DFT results

Within r2SCAN+rVV10 with HSE06 band edges, an oxygen-for-fluorine substitution in BaSb2F12 in P-1 (crystallographic site 2i, (x, y, z) = (0.13, 0.46, 0.85)) (remark: further charges may be stable) is found to have a transition level ε(0/-) measured from the VBM of 4.26 eV and a transition level ε(0/-) measured down from the CBM of 3.12 eV.